First-principles data

Q: What does HSE06 give for Ag_Sr in antiperovskite OSnSr3 (Pm-3m, cubic) (1 of 24 replaced)?
A: The calculated largest energy gap near the Fermi level is 0.306 eV and the calculated highest occupied to lowest unoccupied eigenvalue gap is 0.000 eV.